Computed values

Compound; Space group; Functional; Result
Mn4Co3; R-3; r2SCAN+DMFT at 600 K with a fixed double counting; "resistivity's change with a tenth of the assumed scattering rate 4 %; paramagnet's power factor at 600 K by DMFT 1.4 μW/(cm K²); paramagnet's electronic thermal conductivity at 600 K by DMFT 13.3 W/(m K)"
ZnAlAsSe; Pmm2; r²SCAN; magnetic moment 0.00 μB/atom
MgZn2Se3; Cc; r2SCANh; volume 23.9 Å³/atom
Ca2LaGeN; P4/mmm; r²SCAN; formation energy -1.07 eV/atom